DFT results

We ran rev-vdW-DF2 on the band of the skeletal bend at CH bonded to two C and Hf (the lower in wavenumber of 2 such; 4 modes per cell) at the reacting site after the step O-Hf(C5H5)2Cl* + H2O → O-Hf(C5H5)2(OH)* + HCl (earlier: HfCp2Cl2 binds at O-H and loses Cl as HCl) on α-cristobalite SiO2(101) with 4.9 single silanols per nm² (1.6 nm² cell) (remark: such values missed their lab check in r2SCAN+rVV10; the product may have lower forms) and found that its intensity-weighted harmonic frequency ΣI_iω_i/ΣI_i is 612 1/cm.